We ran r2SCAN+rVV10 on the etch step (*O)2SiF2 + H(g) → (*O)SiF2• + *OH (H• breaking the Si-O back bond, from the O side; once the site has reacted with 1 HF) on amorphous SiO2 surface with a coverage of 4.1 OH/nm² (reactant geometry around one Si of the site: r(Si-F) = 1.57, 1.58 Å, r(Si-O) = 1.60, 1.61 Å, the 1.61 Å bond dissociates, in-plane cell area 1.45 nm²) (remark: one patch of a glass that a learned potential made; one site of one small amorphous model; the surface is metastable, as it has a lower form) and found that its pre-reaction highest occupied energy level of the slab with respect to vacuum is -8.03 eV, its position of the slab's lowest empty level prior to reaction, with the vacuum level set to zero is -1.70 eV and its difference in outward supercell dipole between the transition state and the starting surface (TS minus surface) is -0.18 e Å.